Computed values

r2SCAN predicts that CsRbLiInCl₆ in R3m, rhombohedral has a mean atomic volume of 27.5 Å³/atom.

PBEsol gives Hf₂TiN₃(10-10) surface in P-3m1, trigonal (5.4 Å slab) an E_vac − EF of 3.97 eV.

PBEsol gives LiPt(11-20) surface in P-6m2, hexagonal (6.9 Å slab) (remark: doubtful: it includes the strain energy of another functional's geometry) a specific surface energy of 1.65 J/m^2.

PBEsol predicts that Co₂GaAl in P4/mmm, tetragonal has a lattice parameter a of 2.836 angstrom, a unit-cell parameter c of 5.643 angstrom, a crystal density of 7.853 g/cc, a mean NN distance of 2.450 angstrom and a minimum nearest-neighbour distance of 2.449 angstrom.

GFN1-xTB (tight binding) predicts that GeSi₄C₄Sn in Cm, monoclinic has a density of states within about 0.4 eV of the Fermi energy of 0.092 states/eV per atom.

PBEsol gives the (001) surface of Ni3Al4 in C2/m (9.1 Å film) an E_vac − EF of 4.52 eV.

PBE+D3(BJ) predicts that a sheet of MnBi2Se2Te2 in R3m (1 layer) (remark: doubtful) has an electron affinity of 3.84 eV.

r2SCAN gives tetragonal HfO₂(100) surface (8.9 Å slab) an electron affinity of 1.56 eV. In experiments on HfO2 (phase not stated), the electron affinity is 2.5 eV.